Calculated properties

compound  case  theory  remark  average ICOHP per intact O–Ti backbond prior to modification, for raised surface O coordinated to 2 added H [eV]  ICOHP on the modified surface averaged over the intact backbonds to Ti neighbors of a raised surface O bearing 2 added H [eV]
restructured pre-fluorinated rutile TiO2(110) carrying terminal and bridge-bonded F, following adsorption of 5.2 HF molecules per nm²  1.15 nm² cell  r²SCAN+rVV10  a rebuilt layer, which a real surface needn't reach; from a provisional projection; sensitive to the slab's thickness  -3.54  -2.77